Calculations on a neutral H vacancy (site 1 of 2) in orthorhombic K4H3Cl in Cmmm, no. 65 (48 atoms per supercell, pure elements as reference) with r2SCAN yield an E_f of 1.12 eV.
With PBEsol, we obtain for a neutral In vacancy in PdAu2In in I-4m2 (32-atom cell, from the pure elements) an E_f of 1.57 eV.
Calculations on the (110) surface plane of cubic MgZrPdAg intermetallic in F-43m, no. 216 (film 4.6 angstroms in thickness) with TM yield a work function φ of 4.08 eV.
With r2SCAN, we obtain for orthorhombic Pb2SnSTeSe in Cmcm, no. 63 (remark: doubtful: the cell and its end members may not have kept one structure) an energy relative to the composition-weighted average of Pb2SnSSe2 and Pb2SnSTe2 in their I4/mmm forms of 14.86 meV per atom.
With MS-B86bl, we obtain for the (100) surface plane of tetragonal ZrIn3 intermetallic in I4/mmm, no. 139 (film 8.4 angstroms in thickness) a work function φ of 4.02 eV.
Calculations on neutral antisite Hg on the Se sublattice (site 3 of 4) in trigonal HgZn3S2Se2 in P3m1, no. 156 (calculated in a cell of 48 atoms) with HSE06 yield a computed largest gap near EF of 0.911 eV and a computed E_LUMO − E_HOMO of 0.911 eV.
With vdW-DF3-opt2, we obtain for Si substituting for Nb in rock-salt NbC in Fm-3m (1 in 16) a N(E) within ~0.4 eV of EF of 0.392 states/eV per atom.
With r2SCAN+rVV10, we obtain for the (010) surface of HPbOI in Pnma (8.3 Å film) an ionization energy of 5.55 eV.
With PBEsol, we obtain for monoclinic Mg3Cd3SeSTe4 in Cm, no. 8 an effective mass of electrons of 0.12 m_e.
Calculations on AlB2P2As in C2 with PBEsol yield a volume of 14.8 Å³ per atom.
With r2SCAN+D3(BJ), we obtain for a two-dimensional (2D) nanosheet of rhombohedral indium bismuth telluride InBi2Te4 in R-3m, no. 166 (1 monolayer) an avg. NN distance rNN of 3.068 angstrom, a z_max − z_min of the atomic positions of 11.26 angstrom and an a of 4.348 angstrom.
With r2SCAN, we obtain for Sn substituting for Ga in BaAu2GaGe in Cmme (1 in 6) a substitution energy of 0.03 eV.